Simulation summary

intermetallic NbPd14Au (P4/mmm, tetragonal) by r2SCAN+SOC → average DOS within approximately ±0.4 eV of the Fermi level 1.018 states/eV per atom
LiCrSe2 (P-3m1), (10-10) surface, 9.5 Å film by HISS → E_vac − E_VBM 6.4 eV
MgMnSi (P4/nmm) by r2SCAN meta-GGA → calculated bandgap 0.0 eV
MgCd3Te2Se2 (Cmm2) by HLE17 → hole eff. mass (directional harmonic avg.) 0.408 m₀